compound; symmetry; functional; remark; E_f [eV atom⁻¹]; expt.
Pt₉AlGa₂; P3̄m1; PET-OMat-S (machine-learned potential); -; -0.52; -
Y4Pd3PtBi4; P-43m; r2SCAN; -; -1.09; -
Mg₄RhCu₃; P4/mmm; MS0; doubtful: it includes the strain energy of another functional's geometry; -0.21; -
InGa6AlN8; P-42m; r2SCAN; -; -0.67; -
RbMg2BO3Br2; R32; LDA; -; -2.43; -
Al₂S₂Se; Immm; SCAN; doubtful: it includes the strain energy of another functional's geometry; -1.04; -
Cs₃LuBrCl₅; P1; PET-MAD-S 1.6 (machine-learned potential); -; -2.43; -
InGa3Sb3As; Cm; LDA; -; -0.13; -
Ta₂AuSi; P4/mmm; HSE06; -; -0.19; -
ScAuZnAl; F4̄3m; r2SCAN; -; -0.58; -
HfZr₂MoN₄; P6̄m2; PET-MAD-S 1.6 (machine-learned potential); -; -1.51; -
CdHe₂HfF₆; Fm3̄m; HSE06; -; -2.69; -
LaCu4Pd; F-43m; PET-MAD-S 1.6 (machine-learned potential); -; -0.28; -
CoNi₃; I4/mmm; GAM; -; 0.00; -
Cr₂Ru₅Ir; I4/mmm; PET-OMat-S (machine-learned potential); not the ground state; 0.04; -
Zn3SnS4; P4/mmm; r2SCAN; -; -0.54; -
NiAs-type VS; P6₃/mmc; r2SCAN; -; -1.03; formation enthalpy = -0.974 eV/atom (B8, 298 K)
BaAl2PtSi; I4mm; PET-OMAD-S (machine-learned potential); -; -0.71; -
ordered Pb₂CdSe₂.₅Te₀.₅; P3̄m1; BEEF-vdW; -; -0.53; -
Zn₂CoSn; P6₃/mmc; r2SCAN; -; 0.09; -
Ta4GaGeC2; P-6m2; WC; doubtful: it includes the strain energy of another functional's geometry; -0.56; -
Cd₅HgS₄Te₂; P3m1; vdW-DF3-opt1; -; -0.47; -
K3CuO2; Ibam; HSE06; -; -0.97; -
ordered Ga₀.₅Al₁.₅PBi; R3m; PBEsol+D3; -; -0.07; -